Within HSE, the (10-10) surface of Y3NiAl3Ge2 [P-62m] (6.0 Å film) is found to have a mean density of states in a window of roughly ±0.2 eV centred on EF of 0.275 states/eV per atom.
Hf6Ta4AlGaC4 [Cm] was studied in MACE-MPA-0 (machine-learned potential), where its G_Hill equals 63.60 GPa, its modulus of elasticity (Hill average) equals 168.0 GPa, its highest phonon frequency at q = 0 for the cell used in the calculation equals 575.0 cm-1, its mixing energy relative to Hf₃Ta₂AlC₂ and Hf₃Ta₂GaC₂ in the P3m1 structure equals 1.574 meV/atom, its polycrystalline Poisson's ratio ν (Hill average) equals 0.321 and its longitudinal sound speed in the polycrystalline material equals 4.404 km/s.